Calculated properties

According to DFT-HSE06, Be2GeSiAs4 (I-4, #82) has a calculated energy gap of 1.29 eV.
At the DFT-HSE06 level, CsCdGaP2 (C2/m, #12) shows a calculated energy gap of 1.12 eV.
According to PBEsol+SOC, Pu2InSi (P4/mmm) (remark: not the ground state) has a calculated energy gap of 0.00 eV.
According to DFT-PBEsol, AgZnTe2 (Fdd2, #43) has a calculated energy gap of 0.00 eV.
At the MVS level, HfMnIrSn (F-43m, #216) shows a calculated energy gap of 0.42 eV.
According to SCAN0, Ba3MoO6 (C2/m, #12) (+2.25% shear strain between [100] and [010]) has a calculated energy gap of 4.39 eV.
At the DFT-HSE06 level, Ti3VSiC2 (Cmcm, #63) shows a calculated energy gap of 0.00 eV.
According to DFT-HSE06, TiMnO4 (P21/c) (+1% biaxial strain in the (001) plane) has a calculated energy gap of 2.02 eV.